Computed values

compound & method & remark & result \\
\hline
melt-quenched amorphous Ti$_{0.66}$Al$_{0.23}$Hf$_{0.11}$O$_{1.885}$ & r2SCAN with HSE06's shift & a learned potential made the glass & computed Tauc-plot optical bandgap 4.029 eV; optical constant n at 633 nm 2.242 \\
melt-quenched amorphous Si$_{0.57}$B$_{0.43}$O$_{1.785}$ & r2SCAN with HSE06's shift & a learned potential made the glass & computed Tauc-plot optical bandgap 8.272 eV; optical constant n at 633 nm 1.463 \\
amorphous Hf73Si27 oxide & r2SCAN with HSE06's shift & a learned potential made the glass & computed Tauc-plot optical bandgap 5.705 eV; optical constant n at 633 nm 1.940 \\
melt-quenched amorphous Hf$_{0.52}$Al$_{0.33}$Si$_{0.15}$O$_{1.835}$ & r2SCAN with HSE06's shift & a learned potential made the glass & computed Tauc-plot optical bandgap 5.747 eV; optical constant n at 633 nm 1.896 \\
melt-quenched amorphous Zr$_{0.5}$Hf$_{0.36}$Mg$_{0.14}$O$_{1.86}$ & r2SCAN with HSE06's shift & a learned potential made the glass & computed Tauc-plot optical bandgap 5.210 eV; optical constant n at 633 nm 2.109 \\
amorphous Zn47Sn37W16 oxide & r2SCAN with HSE06's shift & a learned potential made the glass & computed Tauc-plot optical bandgap 3.297 eV; optical constant n at 633 nm 2.049 \\
amorphous Al95Ta5 oxide & r2SCAN with HSE06's shift & a learned potential made the glass & computed Tauc-plot optical bandgap 5.401 eV; optical constant n at 633 nm 1.703 \\
melt-quenched amorphous Si$_{0.64}$B$_{0.36}$O$_{1.82}$ & r2SCAN with HSE06's shift & a learned potential made the glass & computed Tauc-plot optical bandgap 8.376 eV; optical constant n at 633 nm 1.455 \\
amorphous La69Si14Ta12Al5 oxide & r2SCAN with HSE06's shift & a learned potential made the glass & computed Tauc-plot optical bandgap 5.239 eV; optical constant n at 633 nm 2.014 \\
melt-quenched amorphous Al$_{0.75}$P$_{0.18}$Ge$_{0.07}$O$_{1.715}$ & r2SCAN with HSE06's shift & a learned potential made the glass & computed Tauc-plot optical bandgap 5.416 eV; optical constant n at 633 nm 1.638 \\
melt-quenched amorphous As$_{26}$Si$_{23}$Te$_{51}$ & r2SCAN with HSE06's shift & a learned potential made the glass; this method failed a lab check: Tauc gap, between like materials & computed Tauc-plot optical bandgap 0.943 eV \\
amorphous Si59P21Al20 oxide & r2SCAN with HSE06's shift & a learned potential made the glass & computed Tauc-plot optical bandgap 7.285 eV; optical constant n at 633 nm 1.495 \\
melt-quenched amorphous Ta$_{0.6}$Zr$_{0.4}$O$_{2.3}$ & r2SCAN with HSE06's shift & a learned potential made the glass & computed Tauc-plot optical bandgap 4.759 eV; optical constant n at 633 nm 2.128 \\
melt-quenched amorphous Hf$_{0.63}$Ta$_{0.19}$Y$_{0.12}$Si$_{0.06}$O$_{2.035}$ & r2SCAN with HSE06's shift & a learned potential made the glass & computed Tauc-plot optical bandgap 5.193 eV; optical constant n at 633 nm 2.064 \\
amorphous Ge27Sb10Se34Te29 & r2SCAN with HSE06's shift & a learned potential made the glass; this method failed a lab check: Tauc gap, between like materials & computed Tauc-plot optical bandgap 0.897 eV \\
amorphous Al76B15Si9 oxide & r2SCAN with HSE06's shift & a learned potential made the glass & computed Tauc-plot optical bandgap 5.993 eV; optical constant n at 633 nm 1.632 \\